Formula; Space group; Case; Theory; Calculated smallest direct gap [eV]
Mg2Cd3Se2Te3; Cm; (010) surface, 4.5 Å film; BEEF-vdW; 2.282